Ta2AgCuAl2 in Pm, Sc substituting for Ta (next to 2 Ag, 7 Al, 3 Cu and 4 Ta), 1 in 12; MACE-MPA-0 (machine-learned potential); substitutional energy: -0.42 eV